According to r2SCAN+rVV10, V6SeS11 (Pm, no. 6) has a shear modulus of 30 GPa and a Young's modulus of 72 GPa.
At the r²SCAN level, GdPt2 (Imma, no. 74) shows a shear modulus of 28 GPa and a Young's modulus of 79 GPa.
At the r²SCAN level, CoIr (P4/mmm) shows a shear modulus of 146 GPa and a Young's modulus of 368 GPa.
At the r²SCAN level, CuGeTeO6 (C2, no. 5) shows a shear modulus of 50 GPa and a Young's modulus of 134 GPa.
At the r²SCAN level, ZrMnIr2 (Pmmm) shows a shear modulus of 84 GPa and a Young's modulus of 223 GPa.
According to PBE, Ta2ReRu (Fm-3m, no. 225) has a shear modulus of 113.8 GPa and a Young's modulus of 299 GPa.
At the r²SCAN level, GdFe2Si2 (I4/mmm, no. 139) shows a shear modulus of 75 GPa and a Young's modulus of 187 GPa.
At the r2SCAN+rVV10 level, Rb2CeO3 (C2/m) shows a shear modulus of 30 GPa and a Young's modulus of 78 GPa.
According to r²SCAN, CsScCl3 (P63/mmc) has a shear modulus of 10 GPa and a Young's modulus of 25 GPa.
According to r²SCAN, LiOsB (Fdd2, no. 43) has a shear modulus of 65 GPa and a Young's modulus of 171 GPa.
According to r²SCAN, AcTaO4 (Cmc21, no. 36) has a shear modulus of 72 GPa and a Young's modulus of 186 GPa.
At the PBE level, Hf2ZnGa (I4/mmm) shows a shear modulus of 48 GPa and a Young's modulus of 127 GPa.
At the r²SCAN level, Rb2CuPdCl5 (P4/mmm, no. 123) shows a shear modulus of 12 GPa and a Young's modulus of 31 GPa.
At the r2SCAN+rVV10 level, RbW3Te3 (P63/m, no. 176) (spin-paired calculation) shows a shear modulus of 21.9 GPa and a Young's modulus of 54.5 GPa.
According to r2SCAN+rVV10, Ni2CoO6 (P-31m) has a shear modulus of 51 GPa and a Young's modulus of 127 GPa.
At the PBE level, Ru3IrSi2 (P4/mmm, no. 123) shows a shear modulus of 144 GPa and a Young's modulus of 368 GPa.
According to PBE, Li5AlS4 (P21/m) has a shear modulus of 14 GPa and a Young's modulus of 37 GPa.
At the r²SCAN level, FeBe3 (I4/mmm, no. 139) shows a shear modulus of 112 GPa and a Young's modulus of 268 GPa.
According to r²SCAN, YMgB8 (Cmmm, no. 65) has a shear modulus of 100 GPa and a Young's modulus of 249 GPa.
According to r²SCAN, MgTi3C (Pm-3m, no. 221) has a shear modulus of 106 GPa and a Young's modulus of 254 GPa.
According to r²SCAN, LiYGa4 (P-6m2, no. 187) has a shear modulus of 55 GPa and a Young's modulus of 130 GPa.
According to PBE, Zr4Nb5Ga (P4mm, no. 99) has a shear modulus of 24 GPa and a Young's modulus of 67 GPa.
At the r²SCAN level, yttrium oxyselenide (Y2O2Se) (P-3m1, no. 164) shows a shear modulus of 68 GPa and a Young's modulus of 170 GPa.
According to r2SCAN+rVV10, ordered K0.5Na0.5AsTeO6 (P312, no. 149) has a shear modulus of 41 GPa and a Young's modulus of 104 GPa.